compound, symmetry, functional, result
GdMoO5, "P21/c, No. 14", r²SCAN, shortest O–O distance 1.50 Å; distance between the nearest molybdenum and oxygen atoms 1.73 Å; distance between the nearest gadolinium and oxygen atoms 2.28 Å
CuAs2O6, "C2/m, No. 12", r²SCAN, distance between the nearest arsenic and oxygen atoms 1.80 Å; distance between the nearest copper and oxygen atoms 2.03 Å
BaPd2O3, "I41/amd, No. 141", r²SCAN, distance between the nearest palladium and oxygen atoms 2.00 Å; distance between the nearest barium and oxygen atoms 2.65 Å
Ca3OsO6, "P21/c, No. 14", r²SCAN, distance between the nearest osmium and oxygen atoms 1.92 Å; distance between the nearest calcium and oxygen atoms 2.25 Å
BaMn(SO4)2, "R-3, No. 148", r2SCAN+U, distance between the nearest sulfur and oxygen atoms 1.48 Å; distance between the nearest manganese and oxygen atoms 2.19 Å; distance between the nearest barium and oxygen atoms 2.90 Å
Mn(OH)Cl, "Pnma, No. 62", r2SCAN+U+rVV10, distance between the nearest oxygen and hydrogen atoms 0.97 Å; distance between the nearest manganese and oxygen atoms 2.13 Å; distance between the nearest manganese and chlorine atoms 2.54 Å
PbZrO3, "Cm, No. 8", r²SCAN, distance between the nearest zirconium and oxygen atoms 2.02 Å; distance between the nearest lead and oxygen atoms 2.33 Å
SrAuBi2, "Cmcm, No. 63", r2SCAN+rVV10, distance between the nearest gold and bismuth atoms 2.84 Å; shortest Bi–Bi distance 3.10 Å; distance between the nearest strontium and gold atoms 3.37 Å
GaCrF6, R-3, r2SCAN+U, distance between the nearest gallium and fluorine atoms 1.89 Å; distance between the nearest chromium and fluorine atoms 1.91 Å
Sr2Cu2SeSF2, "P4mm, No. 99", r²SCAN, distance between the nearest copper and sulfur atoms 2.39 Å; distance between the nearest strontium and fluorine atoms 2.46 Å; distance between the nearest copper and selenium atoms 2.53 Å
SbTeI, "C2/m, No. 12", r2SCAN+rVV10, distance between the nearest antimony and tellurium atoms 2.84 Å; distance between the nearest antimony and iodine atoms 3.21 Å
BaYbSi4N7, P63mc, r²SCAN, distance between the nearest silicon and nitrogen atoms 1.71 Å; distance between the nearest ytterbium and nitrogen atoms 2.29 Å; distance between the nearest barium and nitrogen atoms 2.98 Å
TlSn2(PO4)3, "R-3c, No. 167", r²SCAN, distance between the nearest phosphorus and oxygen atoms 1.53 Å; distance between the nearest tin and oxygen atoms 2.02 Å; distance between the nearest thallium and oxygen atoms 2.88 Å
gamma-Zn3(PO4)2, -, r²SCAN, distance between the nearest phosphorus and oxygen atoms 1.53 Å; distance between the nearest zinc and oxygen atoms 1.93 Å
La2MgSnO6, P21/c, r²SCAN, distance between the nearest tin and oxygen atoms 2.06 Å; distance between the nearest magnesium and oxygen atoms 2.09 Å; distance between the nearest lanthanum and oxygen atoms 2.40 Å
hexagonal Na3P, P63/mmc, r²SCAN, distance between the nearest sodium and phosphorus atoms 2.85 Å
Ag3CuS2, I41/a, r²SCAN, distance between the nearest copper and sulfur atoms 2.16 Å; distance between the nearest silver and sulfur atoms 2.44 Å
CsIn3F10, Pmma, r²SCAN, distance between the nearest indium and fluorine atoms 2.07 Å; distance between the nearest cesium and fluorine atoms 2.98 Å
MgCdTeSe, "R3m, No. 160", r2SCAN+rVV10, distance between the nearest magnesium and selenium atoms 2.63 Å; distance between the nearest cadmium and selenium atoms 2.65 Å; distance between the nearest cadmium and tellurium atoms 2.78 Å
BaZnOTe, "P63mc, No. 186", r2SCAN+rVV10, distance between the nearest zinc and oxygen atoms 1.89 Å; distance between the nearest barium and oxygen atoms 2.58 Å; distance between the nearest zinc and tellurium atoms 2.69 Å
Cu2GaAlSe4, "I-42m, No. 121", r²SCAN, distance between the nearest copper and selenium atoms 2.40 Å; distance between the nearest aluminum and selenium atoms 2.42 Å; distance between the nearest gallium and selenium atoms 2.44 Å
WMo, Fd-3m, r²SCAN, distance between the nearest tungsten and molybdenum atoms 2.74 Å; shortest W–W distance 2.74 Å
CaSn3Se4, Cmmm, r2SCAN+rVV10, distance between the nearest calcium and selenium atoms 2.96 Å; distance between the nearest tin and selenium atoms 2.99 Å
Bi2Cu2O2SeS, "P4mm, No. 99", r²SCAN, distance between the nearest bismuth and oxygen atoms 2.30 Å; distance between the nearest copper and sulfur atoms 2.35 Å; distance between the nearest copper and selenium atoms 2.55 Å